Calculated properties

| formula | theory | remark | result |
|---|---|---|---|
| transfer of one H atom from adsorbed Cp to the Si-terminated NbSi2(10-12) surface to leave adsorbed cyclo[CCHCHCHCH] | harmonic transition-state theory on optB88-vdW//rev-vdW-DF2 | the same calculation in rev-vdW-DF2 missed its lab check on barriers | log10 of the forward rate constant in s⁻¹ at 200 °C 4.3; log10 of the forward rate constant in s⁻¹ at 300 °C 5.9; log10 of the forward rate constant in s⁻¹ at 400 °C 7.1 |
| elementary step WCl6* + SiCl3* → WCl5* + SiCl4* on Si-terminated tetragonal WSi2(112) | harmonic transition-state theory on rev-vdW-DF2 | this method missed its lab check on barriers; a lower path, on which other bonds change too, may exist; a much lower path may exist; DFT didn't follow the whole path; further bonds break past the saddle | 200 °C forward rate constant per site at unit coverages, log10(k/s⁻¹) -11.8; 300 °C forward rate constant per site at unit coverages, log10(k/s⁻¹) -7.6; 400 °C forward rate constant per site at unit coverages, log10(k/s⁻¹) -4.7; 300 °C reverse rate constant per site at unit coverages, log10(k/s⁻¹) -7.8 |